DFT results

Crystal  Case  Method  Clamped-ion piezoelectric coefficient e33 [C/m2]  e33 − e33^(0), with e33^(0) the clamped-ion term [C/m2]  Frozen-ion elastic constant C33 [GPa]
polar Pca2₁ phase of Hf<sub>0.5</sub>Zr<sub>0.5</sub>O<sub>2</sub> with 3.12 cat.% Sr and 3.12 cat.% W  unstressed, one Hf<sub>15</sub>Zr<sub>15</sub>SrWO<sub>64</sub> special quasi-random structure, single-domain, long axis labelled 1, positive 3 along the polarization relative to the fluorite parent phase  r²SCAN+rVV10  0.63  -2.32  434
polar orthorhombic (Pca21) Hf0.5Zr0.5O2 with Tb on 6.25% of the cation sites and compensating vacancies on 1.56% of the O sites  stress-free, one quasi-random Hf15Zr15Tb2O63 cell, single domain, axis 1 the long one and 3 along the polarization as counted from fluorite  r²SCAN+rVV10  0.60  -2.09  428